Calculated properties

With HSE06, we obtain for cubic CaTiO<sub>3</sub> a calculated bandgap of 3.41 eV. Measurements on CaTiO3 (orthorhombic, Pnma) find a band gap of 3.6 eV. With r²SCAN, we obtain for LaMgRh<sub>2</sub>Si<sub>2</sub> (space group P-3m1) a wavelength of the reflectance dip of 660 nm and a reflectance at the dip of 42 %. With r²SCAN+rVV10, we obtain for C<sub>9</sub>H<sub>11</sub>ClFNPd (space group P-1) a size of the Cl NMR quadrupolar coupling C<sub>Q</sub> of 20.2 MHz, a highest ν<sub>NQR</sub>(Cl) of 11.5 MHz, a principal component of the electric field gradient at the fluorine site of 27.2 ×10²¹ V/m² and a F-site field-gradient asymmetry parameter of 0.16. Calculations on KAg2CuCl6 (space group P1) with r²SCAN+U+rVV10 yield a density of states at the Fermi level of 0.30 per eV per atom. Calculations on CaLa2Zn8 (space group Immm) with r²SCAN yield an unscreened free-carrier plasma energy ħω_p of 2.96 eV, a lowest principal unscreened plasma frequency of 2.61 eV, a lowest-energy plasmon of 12.19 eV, a plasmonic quality factor −ε<sub>1</sub>/ε<sub>2</sub> at 633 nm of 0.44, an absorptance averaged over the solar spectrum in the opaque limit of 35 % and a T<sub>lum</sub> (film thickness 10 nm) of 26 %. With r²SCAN, we obtain for TiPN<sub>3</sub> (space group Amm2) an energy separation ΔE to the next valence band of 1.01 eV. Calculations on C<sub>12</sub>H<sub>16</sub>FeN<sub>6</sub>O<sub>2</sub>S<sub>2</sub> (space group P-1) with r²SCAN+rVV10 yield a calculated minimum direct energy gap of 1.19 eV. Calculations on V<sub>6</sub>PtAl<sub>5</sub> (space group Immm) with r²SCAN yield a N(E<sub>F</sub>) including spin-orbit coupling of 0.35 per eV per atom and an atomisation energy per atom including spin-orbit effects of 4.71 eV atom⁻¹.